First-principles data

reaction Ru(CH2CHCHCH2)(PhEt)* + O* → Ru(CH2CHCHCH2)* + cyclo[C(CH2CH3)CH(O)CHCHCHCH]* on Ru(10-15) precovered with 5.9 O per nm², 1.69 nm² cell, PhEt: ethylbenzene | RPBE//rev-vdW-DF2 (remark: the layer rearranges into a higher form than its reference, and a lower one may exist; the search may have missed a lower arrangement of the layer; only an estimate, as no saddle converged) | activation energy Ea (reference: reactants adsorbed separately) 1.77 eV
reaction Hf(N(CH3)2)4* + H* → Hf(N(CH3)2)3* + HN(CH3)2* on Hf/N-terminated HfN(100) | optB88-vdW//rev-vdW-DF2 (remark: the same calculation in rev-vdW-DF2 missed its lab check; the saddle is only one stage's, and another may be higher; a lower minimum lies just before the saddle; DFT didn't follow the whole path) | activation energy Ea (reference: reactants adsorbed separately) 1.76 eV
ZrCpCl3* + AlH₂* → ZrCpCl2* + AlH₂Cl* on Al-terminated D0_23-ZrAl₃(110) | RPBE//rev-vdW-DF2 (remark: the barrier may be too low, as DFT didn't follow the whole path) | activation energy Ea (reference: reactants adsorbed separately) 0.23 eV
reaction NiCp2* + H* → Ni(Cp)* + CpH* on Ni/Si-terminated NiSi(010) (axes b < a < c) | rev-vdW-DF2 (remark: this method missed its lab check; the path may rise further; a much lower path may exist; only an estimate, as no saddle converged) | activation energy Ea (reference: reactants adsorbed separately) 1.67 eV